Formula  Space group  Case  Method  Remark  Result
orthorhombic PdRb₂O₂  Immm, orthorhombic  -  MS0  -  CBM effective mass 1.90 m₀
trigonal Bi₄As₂Se₃  P3̄m1, trigonal  germanium-on-arsenic substitution (GeAs), 1 in 8  vdW-DF3-opt2  -  theoretical E_gap (HOMO-LUMO) 0.000 eV
V3Rh7  -  (100) film, about 13 Å thick ({110} on the underlying cubic axes)  BEEF-vdW  -  vacuum work function 4.42 eV
Ca4Pt4SiGe3  R3  -  rev-vdW-DF2  doubtful: it includes the strain energy of another functional's geometry  heat of formation -0.88 eV per atom